Computed values

Neutral V_O (site 2 of 4) in ordered Mg2Ge0.5Si0.5O4 [#156] (28-atom supercell, referenced to the pure elements) was studied in DFT-PBE (remark: doubtful: it includes the strain energy of another functional's geometry), where its E_f equals 6.00 eV.
Within PBE+D3(BJ), neutral V_N (next to 3 Si) in ordered Ge1.5Si1.5N4 [#146] (28-atom supercell, referenced to the pure elements) (remark: doubtful: it includes the strain energy of another functional's geometry) is found to have an E_f of 5.45 eV.
A neutral Al vacancy (site 3 of 5) in NbWAl10 [P312] (36-atom cell, from the pure elements) was studied in DFT-PBE, where its E_f equals 2.04 eV.
Within r²SCAN+rVV10, neutral Al_Ga in GaAlO3 [#161] (40-atom supercell, referenced to the pure elements) (remark: doubtful: it includes the strain energy of another functional's geometry) is found to have an E_f of -3.04 eV.
Within PET-MAD-S 1.6 (machine-learned potential), neutral V_Bi in a sheet of BiSbSe3 (35-atom supercell, referenced to the pure elements) is found to have an E_f of 2.25 eV.
Within DFT-PBE, neutral Li_i in Ge2Si5C [#82] (32-atom supercell, referenced to the pure elements) is found to have an E_f of 0.45 eV.
A neutral N vacancy (site 2 of 2) in ScAlN2 [Pna21] (32-atom cell, from the pure elements) was studied in DFT-PBEsol, where its E_f equals 4.74 eV.
Within DFT-PBEsol, a neutral Zn vacancy in Ni2Zn2SbAs [P4mm] (24-atom cell, from the pure elements) (remark: doubtful) is found to have an E_f of 0.94 eV.
A neutral Cs interstitial in CsAg2I3 [Cmcm] (24-atom cell, from the pure elements) was studied in DFT-PBE (remark: doubtful: it includes the strain energy of another functional's geometry), where its E_f equals 0.41 eV.
Neutral V_Si (site 3 of 3) in GeSi3C3Sn [#156] (32-atom supercell, referenced to the pure elements) was studied in DFT-PBE (remark: doubtful: it includes the strain energy of another functional's geometry), where its E_f equals 3.84 eV.
Neutral N_Li in LiNO3 [#167] (40-atom supercell, referenced to the pure elements) was studied in PBEsol+D3 (remark: doubtful: it includes the strain energy of another functional's geometry), where its E_f equals 9.79 eV.
Within DFT-PBEsol, neutral N_i in ZrTi2N3 [#164] (24-atom supercell, referenced to the pure elements) is found to have an E_f of 4.27 eV.
Neutral V_Au in L12 Cu3Au [#221] (32-atom supercell, Cu-rich conditions) was studied in DFT-PBE, where its E_f equals 1.33 eV.
Neutral V_P in Ga4PN3 [#215] (64-atom supercell, referenced to the pure elements) was studied in DFT (LDA), where its E_f equals 1.56 eV.
Neutral V_As in chalcopyrite BeSiAs2 [#122] (32-atom supercell, referenced to the pure elements) was studied in DFT (LDA) (remark: doubtful: it includes the strain energy of another functional's geometry), where its E_f equals 3.32 eV.
Neutral V_Zn (site 1 of 2) in ordered Mg0.2Zn0.8O [#44] (30-atom supercell, referenced to the pure elements) was studied in PET-OMat-S (machine-learned potential), where its E_f equals 5.48 eV.
Neutral V_N (site 3 of 3) in ordered Sc0.6Ga0.4N [#12] (30-atom supercell, referenced to the pure elements) was studied in PET-OMat-S (machine-learned potential), where its E_f equals 2.92 eV.
Neutral V_Hf in HfSnS4 [#164] (24-atom supercell, referenced to the pure elements) was studied in rev-vdW-DF2, where its E_f equals 9.07 eV.
Within DFT-r2SCAN, neutral V_Cu (next to 4 Al and 4 Cu) in NiCu2Al [#216] (32-atom supercell, referenced to the pure elements) (remark: doubtful: it includes the strain energy of another functional's geometry) is found to have an E_f of 0.56 eV.
Neutral V_Ca in infinite-layer CaCuO2 (32-atom supercell, referenced to the pure elements) was studied in DFT-r2SCAN, where its E_f equals 7.44 eV.
A neutral Te-on-S antisite (site 2 of 3) in Ge6S3Se2Te [P3m1] (36-atom cell, from the pure elements) was studied in DFT-PBE (remark: doubtful: it includes the strain energy of another functional's geometry), where its E_f equals 0.83 eV.
Within PET-OMat-S (machine-learned potential), neutral V_Pd in PdNiSi2 [#11] (32-atom supercell, referenced to the pure elements) is found to have an E_f of 2.10 eV.
A neutral S vacancy in TaMoS2Se2 [P-6m2] (24-atom cell, from the pure elements) was studied in PBE+D3(BJ), where its E_f equals 3.18 eV.
Measurements on Te (P3121) find a vacancy formation energy of 0.8 eV (single crystal, approximate, from quenched-in acceptor concentration attributed to vacancies, quenching). Neutral V_Te in trigonal Te (biaxially strained by +1% in the (0001) plane, supercell of 27 atoms, pure-element chemical potentials) was studied in DFT (LDA) (remark: doubtful: it includes the strain energy of another functional's geometry), where its E_f equals 1.38 eV.